Relaxed structures from a DFT study of interstitial In near the interface of amorphous HfO2 on amorphous InGaZn4O7

They can include metastable forms and reference structures, such as a clean host or a free molecule. Learned potentials proposed many of the starting structures, and made any amorphous part.

A periodic cell (Ga22Hf80In23O314Zn88, charge +2, net moment 1 μB), relaxed in HSE06:
527
Lattice="11 11 0 -11 11 0 0 0 26.5684" pbc="T T T"
O -6.597 8.572 0.182
O 4.398 8.627 0.165
O -0.039 7.095 0.549
O 2.992 17.443 0.616
O 0 18.111 0.55
O 2.954 6.488 0.684
In 1.481 2.484 0.835
In 1.463 13.524 0.85
O -1.263 20.482 0.834
O -4.224 8.92 0.934
O 6.792 8.947 0.905
O -1.266 9.477 0.867
Zn 0.169 10.782 1.036
Zn 0.202 21.757 1.019
Zn -3.647 7.063 1.085
Zn -3.647 18.075 1.081
O -4.822 5.519 1.31
O -4.818 16.517 1.28
Zn -8.152 8.328 1.432
Zn -5.073 12.752 1.395
Zn 5.929 12.783 1.437
O 1.327 4.448 1.454
Zn 2.868 8.363 1.466
O 1.879 9.966 1.468
In 8.009 10.488 1.545
O -5.838 10.945 1.531
O 5.183 10.974 1.502
O 1.331 15.48 1.492
O -9.149 9.916 1.568
In -3.012 10.462 1.556
O -0.121 1.557 1.995
Zn 4.45 6.012 1.959
O -0.124 12.567 2.009
Zn 4.425 16.997 1.967
Zn 3.337 11.077 2.131
Zn -0.822 7.9 2.168
Zn -7.681 11.026 2.184
O 7.841 12.414 2.249
Zn -0.799 18.907 2.171
O -3.165 12.388 2.256
Zn -5.472 9.105 2.499
Zn 5.546 9.144 2.48
O -8.369 12.836 2.462
O 2.621 12.863 2.473
O -5.597 14.196 2.54
O 5.406 14.209 2.602
Ga -1.68 2.34 2.739
O -2.099 4.099 2.673
Zn -4.08 4.35 2.698
Ga -1.693 13.33 2.735
O -2.102 15.088 2.662
Zn -4.08 15.343 2.657
O -2.544 18.214 2.744
O -2.556 7.21 2.776
O -6.784 7.775 2.883
O 4.258 7.794 2.883
Zn 1.504 5.164 3.188
Zn 1.477 16.15 3.247
O 3.484 5.4 3.595
O -3.962 9.927 3.585
O 7.063 9.951 3.555
O 3.461 16.39 3.618
Zn 0.994 1.814 3.704
O 0.13 6.484 3.655
Zn 0.988 12.823 3.722
In -7.258 14.194 3.692
In 3.733 14.191 3.736
O 0.113 17.482 3.679
O -0.751 9.145 3.925
O -0.748 20.151 3.911
O -7.036 10.546 4.046
O 3.994 10.592 3.988
In -1.938 5.668 4.104
In -1.945 16.671 4.095
Zn 8.211 8.623 4.338
O 1.736 3.507 4.409
Zn -2.808 8.597 4.364
Zn -5.241 11.202 4.38
Zn 5.794 11.192 4.417
O -1.043 1.867 4.483
O -1.05 12.842 4.474
O 1.723 14.497 4.463
O -3.892 4.866 4.625
Ga 3.649 7.032 4.585
O 2.203 8.346 4.592
O -3.907 15.865 4.585
Ga 3.601 18.028 4.59
O 2.168 19.327 4.616
Zn -0.906 10.919 4.688
Zn 10.117 10.922 4.72
Ga 0.418 7.933 4.759
Ga 0.379 18.934 4.789
O -5.986 13.044 4.994
O 5.022 13.065 5.044
Ga 2.749 10.037 5.139
O -9.762 11.283 5.101
O 1.262 11.278 5.111
Ga -8.3 10.013 5.193
Zn -4.629 14.333 5.409
Zn 6.356 14.364 5.481
O -2.692 18.186 5.61
O -2.719 7.172 5.671
O -5.97 7.36 5.698
O 5.059 7.389 5.713
Zn 1.062 4.653 5.872
O -0.948 4.942 5.851
Zn 1.015 15.644 5.933
O -0.983 15.92 5.856
Zn -4.467 17.146 6.032
Zn -1.436 3.038 6.081
Zn -4.484 6.135 6.069
O -2.105 10.432 6.148
Zn -1.466 14.024 6.056
O 2.387 6.076 6.195
O 8.924 10.457 6.16
O 2.34 17.056 6.264
O 6.024 10.85 6.41
O -5.04 10.851 6.41
Ga 1.153 1.339 6.649
O 0.104 7.919 6.569
O 0.066 18.937 6.599
Zn -5.699 8.986 6.69
Ga 1.172 12.298 6.674
Zn -6.386 12.361 6.743
O -3.261 13.359 6.66
Zn 5.363 8.96 6.826
O 3.342 9.522 6.847
Zn 4.69 12.319 6.777
O 7.763 13.432 6.759
O -5.705 15.465 6.787
O 0.453 2.997 6.92
O -7.734 9.471 6.91
Ga -3.369 11.493 6.917
O 0.4 13.92 6.94
O 5.354 15.51 6.905
Ga 7.689 11.514 6.982
In -1.528 6.513 7.284
Zn -0.795 9.539 7.268
In -1.572 17.571 7.295
Zn 3.695 5.295 7.443
Zn 2.131 7.683 7.424
O -8.182 12.097 7.369
O 2.862 12.134 7.398
Zn -0.817 20.585 7.403
Zn 3.68 16.293 7.462
Zn 1.951 18.668 7.551
O 0.128 0.304 7.769
O 0.167 11.201 7.78
O -3.486 16.656 7.88
O -3.366 5.511 8.011
O -4.69 8.296 8.289
In -4.525 14.73 8.327
Ga 2.79 10.478 8.448
In 6.599 14.627 8.403
O 6.27 8.44 8.487
Ga -8.344 10.498 8.489
O 5.232 13.022 8.53
O -5.885 13.088 8.493
Zn 0.612 3.957 8.699
O 3.57 6.898 8.73
O -1.541 8.373 8.741
Zn 0.524 14.822 8.722
O -0.363 16.546 8.694
O -0.352 5.642 8.782
O 1.684 9.033 8.821
O -3.361 11.19 8.793
O 7.699 11.306 8.8
O 3.418 17.863 8.826
O -1.597 19.436 8.797
O 2.57 4.213 8.89
O 2.496 15.111 8.89
O 1.485 20.111 8.899
Zn 3.33 13.382 9.225
Zn -7.715 13.433 9.294
Zn -6.477 8.368 9.355
Ga 0.277 0.993 9.477
Zn -5.258 11.621 9.526
Ga 0.361 11.805 9.524
In -4.34 17.588 9.536
In -4.376 6.384 9.588
In -3.282 9.213 9.564
O -6.791 10.287 9.604
Zn 5.784 11.518 9.614
Zn 4.543 8.354 9.744
O 4.242 10.279 9.658
O -0.301 2.664 9.803
O 2.124 11.747 9.83
O -0.381 13.426 9.832
O -3.298 14.087 9.795
In 7.741 9.396 9.895
O -8.914 11.834 9.85
Zn -2.269 12.493 9.865
O 5.224 15.875 10.024
In 0.119 8.906 10.075
O -5.683 15.993 10.057
In -0.052 20.035 10.334
In 3.203 5.659 10.388
O -0.811 10.694 10.397
O 7.326 14.22 10.432
In 3.161 16.458 10.418
Ga -0.731 17.051 10.394
Ga -0.865 6.01 10.482
O 10.149 10.986 10.453
Zn 8.198 12.438 10.502
O -2.574 17.297 10.702
O -5.142 7.908 10.75
O -2.691 6.301 10.911
O 6.249 8.081 11.016
O 3.972 13.144 11.082
Zn -2.642 15.369 11.062
O 0.542 18.164 11.069
O 0.329 7.245 11.169
O 6.916 11.041 11.16
O -7.134 13.33 11.219
O -4.749 11.6 11.363
Zn 5.487 14.362 11.353
O 3.698 7.473 11.537
O -2.892 9.254 11.588
In -7.579 11.075 11.573
In 3.385 11.059 11.572
Zn -5.841 14.79 11.607
O -0.728 15.608 11.602
O -1.961 19.973 11.555
Zn -0.413 2.732 11.735
Zn -2.722 4.444 11.725
O -0.704 4.654 11.723
O -2.121 12.494 11.948
Zn -0.456 13.707 11.858
O -9.39 9.914 11.991
O 1.597 9.995 12.023
O 2.319 4.867 12.1
O 2.15 15.57 12.096
O 3.55 17.795 12.05
Zn 2.094 19.08 12.148
Zn 1.99 8.119 12.192
Zn -1.59 10.594 12.238
Zn 9.479 10.764 12.306
Ga -3.909 12.95 12.252
O -3.92 14.808 12.34
Zn 2.413 2.867 12.395
Ga -5.961 7.768 12.395
O 8.986 12.692 12.361
Zn -2.82 18.456 12.432
Zn 2.595 13.688 12.529
Ga 5.143 8.051 12.643
O -6.384 9.549 12.635
Zn -4.496 10.127 12.62
Zn -2.916 7.578 12.712
O 4.769 9.903 12.738
O 0.771 1.99 13.025
Zn 0.455 16.572 12.97
Zn 6.502 10.833 13.053
O 0.791 13.019 13.111
Zn 0.236 5.676 13.153
O 4.968 14.942 13.165
O 6.493 6.922 13.412
O -4.769 6.914 13.483
O 3.548 12.103 13.479
O -6.158 15.129 13.523
O -2.978 4.213 13.611
O -7.604 11.785 13.588
Zn 3.343 16.127 13.586
O -1.483 6.77 13.741
O -1.417 17.824 13.687
O 1.414 7.222 13.76
Zn -9.754 11.04 13.792
Zn 0.989 10.951 13.761
O 1.403 18.278 13.752
Zn 3.155 5.051 13.9
O -0.964 9.996 13.948
O -4.721 12.692 13.901
O 6.561 12.662 13.9
Zn -4.459 15.971 13.889
Ga 8.267 13.411 13.952
Zn -0.211 19.314 13.975
O -0.838 21.128 13.982
Zn -4.705 4.979 14.114
O -3.758 9.199 14.162
O 7.244 9.433 14.268
O 2.605 3.168 14.405
Zn -0.275 8.179 14.416
O 4.504 8.083 14.588
Zn 4.042 10.341 14.62
O -0.109 15.636 14.619
Zn -7.039 10.224 14.671
Hf -6.519 13.293 14.748
Hf 4.729 13.287 14.662
O -0.228 4.609 14.777
In -2.811 13.306 14.81
O 2.841 14.296 14.79
O 2.191 9.788 14.944
Hf 0.682 2.791 15.041
O -6.686 8.347 15.132
O -9.034 9.664 15.129
Hf 0.794 13.815 15.139
O -1.45 2.062 15.25
Hf 6.547 7.652 15.447
Hf 2.581 7.769 15.419
O 3.169 16.865 15.377
Hf 8.787 9.956 15.491
O -3.502 16.604 15.512
Hf -1.382 16.933 15.532
Hf -1.853 5.641 15.553
O 2.901 5.802 15.641
Hf -4.816 7.797 15.572
Hf -2.415 9.839 15.604
O 0.913 11.876 15.575
Hf 2.294 18.681 15.596
O -3.959 5.925 15.7
O -10.038 11.928 15.66
O -6.207 11.661 16.024
O 4.842 11.683 15.969
O -1.083 13.642 16.022
O 5.17 14.835 15.971
O -2.452 18.959 16.009
O -2.15 7.801 16.056
O 0.282 18.177 16.076
O 0.7 7.888 16.198
O -3.075 11.657 16.217
O -6.323 14.684 16.199
O -2.757 3.981 16.416
O 7.751 11.424 16.388
O -3.657 14.161 16.496
O -0.583 20.577 16.611
O -4.258 9.402 16.715
O -0.751 9.876 16.654
O 1.542 3.41 16.835
O 5.462 6.543 16.883
O 6.008 9.074 16.864
Hf 1.294 10.367 16.884
O 1.561 14.461 16.948
Hf 3.306 15.516 16.872
Hf -9.767 10.478 17.039
O -5.733 6.83 17.208
O 2.978 8.791 17.179
Hf 8.792 13.134 17.235
Hf 3.18 4.613 17.252
O -1.049 5.92 17.432
O -8.515 8.688 17.435
Hf -4.456 4.734 17.463
Hf -4.973 11.13 17.501
Hf -4.539 15.704 17.455
Hf 5.978 11.039 17.554
O -1.325 16.892 17.622
Hf -0.664 7.927 17.659
Hf -2.19 13.144 17.684
Hf -0.63 18.844 17.835
O 2.1 11.757 18.016
O -0.662 0.887 18.063
Hf 4.552 7.931 18.107
O -8.897 11.843 18.172
O 2.801 17.062 18.168
O -0.892 3.356 18.317
O -0.628 11.905 18.293
O 7.244 13.915 18.348
O 4.75 15.226 18.387
O 3.08 6.301 18.457
Hf -6.939 7.763 18.474
Hf 0.908 2.348 18.55
O -6.167 9.851 18.612
Hf 0.962 13.273 18.568
O -6.156 15.288 18.558
O 0.39 9.482 18.72
O -0.843 14.363 18.69
O -3.416 5.866 18.816
O 4.863 9.89 18.847
O -3.287 11.61 18.774
O -2.256 19.666 18.795
O 0.27 20.514 18.85
O -2.21 8.716 18.851
O 7.623 11.365 18.855
O -3.384 14.39 18.881
O -3.603 16.967 18.863
O 2.311 3.856 19.199
O -5.752 12.514 19.153
O 5.157 12.483 19.163
Hf -1.593 5.038 19.299
O 0.466 7.038 19.407
O 2.287 14.712 19.375
O 0.525 18.084 19.429
Hf 9.452 10.572 19.547
Hf -1.968 15.897 19.46
Hf -1.497 10.584 19.578
O -5.364 7.499 19.84
O 5.561 7.539 19.846
Hf -6.811 14.222 20.117
Hf 4.197 14.196 20.056
Hf 1.833 16.59 20.081
Hf 1.88 5.723 20.18
Hf -3.328 7.746 20.247
Hf 7.625 7.752 20.225
Hf -6.6 10.914 20.317
Hf 7.219 12.969 20.288
O 2.973 18.549 20.367
O -2.448 3.674 20.548
Hf 1.135 8.794 20.452
O -8.534 10.297 20.457
O 2.465 10.325 20.514
Hf 4.416 10.953 20.465
Hf 1.15 19.78 20.512
O 0.687 2.027 20.555
O 0.793 12.945 20.562
Hf -3.815 12.978 20.557
O -0.074 4.724 20.72
O 9.062 12.171 20.712
O -1.907 12.297 20.748
O 2.746 7.577 20.842
O -0.125 15.739 20.751
O -1.987 6.472 20.913
O -2.023 17.491 20.876
O -0.084 10.364 21.117
O -7.581 12.573 21.098
O -5.147 14.437 21.12
O 5.898 14.387 21.09
O 3.611 16.023 21.144
O -0.051 21.379 21.127
O 3.586 4.966 21.204
O -2.566 9.539 21.202
O 8.466 9.511 21.186
O -4.796 11.33 21.241
O 3.439 12.62 21.206
O -2.549 14.836 21.228
O 6.23 11.463 21.342
Hf -0.957 2.724 21.591
Hf -0.753 13.762 21.577
Hf -6.242 7.383 21.68
Hf 4.725 7.415 21.711
O -6.316 9.447 21.792
Hf -9.348 11.686 21.807
O 4.704 9.483 21.896
Hf 1.689 11.669 21.879
O -0.009 7.991 22.103
O 6.736 8.049 22.147
O -0.065 18.975 22.125
O -4.254 8.034 22.164
O 1.455 17.006 22.232
O 1.416 5.902 22.355
Hf -0.796 16.894 22.438
Hf -0.758 5.911 22.483
O -5.179 5.879 22.628
O 5.804 5.894 22.651
O -3.605 13.163 22.749
O 7.867 13.457 22.678
Hf -1.17 9.795 22.847
Hf -4.536 10.06 22.781
Hf 6.535 10.085 22.769
Hf -4.181 15.122 22.843
Hf -1.129 20.833 22.836
O -0.084 1.187 22.936
O -9.232 9.629 22.899
O -0.086 12.246 22.906
Hf 6.603 15.036 22.936
O 1.858 3.262 23.018
O 1.755 9.719 23.002
O 1.79 14.333 22.978
Hf 3.038 15.744 23.115
O -0.637 3.937 23.197
Hf 3.089 4.69 23.186
O -0.651 14.939 23.258
O 3.563 18.224 23.312
O -2.686 5.453 23.419
O 3.613 7.222 23.404
O -2.656 16.584 23.389
Hf 1.595 7.695 23.451
O 8.292 10.882 23.518
Hf 1.515 18.671 23.533
O -2.759 10.788 23.589
O 4.665 14.505 23.628
O -8.55 11.948 23.717
O -6.29 14.497 23.65
O -2.122 8.184 23.755
O 2.358 12.029 23.819
O -2.182 19.312 23.828
Hf -3.87 7.04 24.073
Hf -3.887 18.095 24.092
O -5.323 11.437 24.202
O 5.747 11.575 24.19
Hf 0.612 2.47 24.474
O 0.01 6.702 24.489
O -5.061 8.774 24.512
O 6.02 8.877 24.507
Hf 0.596 13.471 24.488
O -0.048 17.67 24.504
O -0.19 9.643 24.698
Hf -3.279 12.482 24.672
Hf 7.8 12.498 24.652
O -0.105 20.571 24.658
Hf -6.885 12.894 24.8
O 2.45 16.717 24.828
Zn -1.808 4.104 24.886
O 2.521 5.641 24.911
Hf -9.093 10.425 24.937
Hf 4.081 12.91 24.855
O 7.227 14.559 24.944
O -3.661 14.661 24.885
Hf 1.873 10.42 25.012
O -1.454 13.035 25.036
Zn -1.76 15.105 24.984
O -1.411 2.078 25.084
O -5.379 6.069 25.233
O 5.624 6.145 25.27
O 2.172 8.399 25.278
O 2.237 19.429 25.276
Hf -7.034 7.167 25.445
Hf 3.931 7.16 25.509
O 2.482 2.835 25.62
Hf -1.112 8.071 25.634
O 2.448 13.915 25.623
Hf -1.137 19.08 25.648
O 0.049 4.068 25.74
O 3.694 11.031 25.736
O -7.33 11.022 25.779
O 0.036 15.041 25.817
O -2.788 6.996 25.892
O -2.779 17.965 25.899
O -10.143 11.836 26.002
O 0.844 11.875 26.044
Hf -5.471 10.135 26.088
Hf 5.569 10.175 26.074
O -5.662 13.524 26.247
Zn -5.012 15.399 26.166
Zn 5.945 15.378 26.242
O -3.738 11.299 26.295
O 7.313 11.339 26.278
Hf 1.123 5.632 26.403
O 5.176 13.569 26.359
Hf 1.136 16.63 26.419
